crystal; symmetry; case; method; remark; result
Ag4 Sb2 Sr1; R3̄m; 121Sb Mössbauer spectroscopy; r²SCAN; -; "Sb isomer shift δ (vs. InSb) 0.81 mm/s; quadrupole coupling eQV_zz at the Sb site -0.87 mm/s; electric field gradient Vzz at Sb 1.98 ×10²¹ V/m²; EFG asymmetry (Sb) 0.00"
Al2 B2 Fe3; P2/m; -; r²SCAN; metallic, and in good metals electrons carry most of the heat; "B/G 1.38; longitudinal sound velocity vL 7.70 km/s; transverse sound velocity 4.68 km/s; mean acoustic wave velocity 5.17 km/s; Debye temperature TD 717 K; lower limit of lattice thermal conductivity 2.1 W m-1 K-1"
Co6 La1 Si4; P6̄m2; -; r²SCAN; -; "log-log slope of magnetic moment versus volume 5.02; inverse volume compressibility 172 GPa"
marcasite LiO2; Pnnm; -; r²SCAN; -; "maximum sphere-projected spin moment 0.27 Bohr magnetons; energy of the most stable non-altermagnetic spin configuration with respect to the most stable altermagnetic one -56 meV per magnetic atom"
Au1 La2 Pd9; P4/mmm; -; r²SCAN; -; ΔHf -0.55 eV atom⁻¹
Be1 Cr1 Cs2 S4; Fddd; -; r2SCAN+rVV10; -; valence-band separation Ev1 − Ev2 within the VBM spin channel 0.02 eV
Ga2 S5 Sn2; Pna2₁; -; r²SCAN; -; E(VB) − E(VB−1) 0.04 eV
Mn1 O4 Sn1; I4̄m2; -; r2SCAN+U; -; "interband part of Im ε(ω) at a photon energy of 3 eV 3.5; interband part of Im ε(ω) at a photon energy of 5 eV 3.7"
Ag2 F7 In1 Mg1; Imma; -; r²SCAN; -; "me* along a 0.51 m0; electron effective mass along the b axis 0.53 m0; me* along c 0.55 m0"
B4 Mo2 Zr1; Immm; -; r²SCAN; -; "interband part of Im ε(ω) at a photon energy of 0.5 eV 68; interband part of Im ε(ω) at a photon energy of 0.75 eV 48; interband part of Im ε(ω) at a photon energy of 1 eV 42; interband part of Im ε(ω) at a photon energy of 1.25 eV 31; interband part of Im ε(ω) at a photon energy of 1.5 eV 25; interband part of Im ε(ω) at a photon energy of 2 eV 24"
Bi1 Pd14 Zn1; P4/mmm; -; r²SCAN; -; "plasma frequency 3.75 eV; √⟨v_F²⟩ 2.74 ×10⁵ m/s; interconnect figure of merit ρλ 11.1 ×10⁻¹⁶ Ω m²; minimum plasma frequency 3.55 eV; plasma frequency along the direction where it is highest 3.84 eV; resistivity scaling figure of merit ρλ for the best axis 10.8 ×10⁻¹⁶ Ω m²"
Nb2CrPd9; P4/mmm; -; r²SCAN; -; net spin moment 0.36 μB per atom
Ge1 S2 Sc6 Te3; C2/m; -; HSE; -; computed band gap 0.00 eV
Li1 Mg2 S4 Sc1; P2/m; -; r²SCAN; -; "closest Li–S contact distance 2.56 Å; closest Sc–S contact distance 2.56 Å; closest Mg–S contact distance 2.58 Å"
In3 Ni8 Y1; R3m; -; r²SCAN; -; "plasma frequency 3.28 eV; √⟨v_F²⟩ 2.68 ×10⁵ m/s; interconnect figure of merit ρλ 12.9 ×10⁻¹⁶ Ω m²; minimum plasma frequency 2.80 eV; plasma frequency along the direction where it is highest 3.49 eV; resistivity scaling figure of merit ρλ for the best axis 11.6 ×10⁻¹⁶ Ω m²"
Ga3 Rh1 Ru2 Sc3; P6̄2m; -; r²SCAN; -; "electron occupation of the 4s subshell per gallium atom 1.2; EF-referenced center of mass of the occupied Ga 4s partial DOS -6.80 eV; electron occupation of the 4p subshell per gallium atom 2.2; EF-referenced center of mass of the occupied Ga 4p partial DOS -2.96 eV"
Ga1 Sc3; P6₃/mmc; -; r²SCAN; -; net spin moment 0.46 μB per atom
Ni2 Si1 Y2; C2/c; -; r²SCAN; -; bulk resistivity times mean free path along the axis where the product is largest 28.8 ×10⁻¹⁶ Ω m²
Pd1 Se2 Sn1; Pmn2₁; -; r²SCAN; -; "electric field gradient Vzz at Sn 7.44 ×10²¹ V/m²; EFG asymmetry (Sn) 0.18"
Al1 Hf5 Pb2; I4/mcm; -; r²SCAN; -; "plasma frequency 2.35 eV; √⟨v_F²⟩ 2.41 ×10⁵ m/s; interconnect figure of merit ρλ 23.8 ×10⁻¹⁶ Ω m²; minimum plasma frequency 1.84 eV; plasma frequency along the direction where it is highest 3.12 eV; resistivity scaling figure of merit ρλ for the best axis 15.0 ×10⁻¹⁶ Ω m²"
Ag2 Ba1 Ge1 In1; Imm2; -; r²SCAN; -; "electric field gradient Vzz at Ba -5.22 ×10²¹ V/m²; EFG asymmetry (Ba) 0.47; magnitude of CQ(Ba) 29.8 MHz; highest zero-field quadrupole resonance frequency of the Ba nuclei 15.5 MHz; electric field gradient Vzz at In -6.10 ×10²¹ V/m²; EFG asymmetry (In) 0.37"
MgPdIn; Pnma; -; r²SCAN; -; "color coordinate L* 82; CIELAB a* 0.00; b* coordinate in CIELAB colour space 2; CIELAB chroma C* 2"
Sc2 Se1 Zn1; Cmcm; -; r²SCAN; -; electronic DOS at the Fermi energy 0.64 per eV per atom
Cs1 O6 Pt1 W1; Imma; -; HSE; -; "magnitude of the largest O magnetic moment within atomic spheres 0.56 Bohr magnetons; magnitude of the largest Pt magnetic moment within atomic spheres 0.33 Bohr magnetons"